| Formula | Space group | System | Functional | Remark | Result |
|---|---|---|---|---|---|
| half-Heusler LuNiBi | - | with the lattice vectors of MgNiBi | DFT (PBE) | - | maximum atom-resolved spin moment 0.000 μB |
| orthorhombic As3 Ga1 In2 | Imm2 | +6.75% shear deformation between [001] and [100] | r2SCAN meta-GGA | without LO-TO splitting | ω_max(Γ) 250 cm⁻¹ |
| tetragonal Ga5 Li2 | P4/mbm | - | PET-OMAD-S (machine-learned potential) | - | c44 15.95 GPa; polycrystalline Poisson's ratio ν (Hill average) 0.322; longitudinal sound speed in the polycrystalline material 3.743 km/s; aggregate shear-wave velocity V_S 1.917 km/s; elastic Debye temperature θ_D 253.3 K |
| tetragonal Pb4 Se5 Sn1 | I4/mmm | +2.4% biaxial strain parallel to (001), zero out-of-plane strain | HSE06 hybrid DFT | - | calculated band-gap energy 0.48 eV |
| rhombohedral Mg4 Mn1 O5 | R3̄m | - | PBE+U | - | total magnetic moment per atom 0.50 Bohr magnetons per atom |
| monoclinic C2 Ta1 Ti1 | P2/m | uniaxial [001] strain of -1.5% | r2SCAN meta-GGA | - | cell volume per atom 10.6 Å³/atom |
| trirutile Ta₂VO₆ | - | - | PBE+U | - | total magnetic moment per atom 0.00 Bohr magnetons per atom |
| orthorhombic As1 Ga2 In1 P2 | Imm2 | uniaxial [100] strain of +2.4% | GLLB-SC | - | calculated band-gap energy 1.47 eV |